[HSE06] Ag6Cu5Al in Amm2, no. 38, neutral vacancy on the Ag sublattice (next to 6 Ag and 6 Cu), 36-atom cell, from the pure elements (remark: doubtful: it includes the strain energy of another functional's geometry): energy of formation = 0.79 eV
[rVV10] ZrSn4S2Se8 in Cm, no. 8, free-standing 2D crystal, 1 layer: cleaving energy = 0.37 J/m2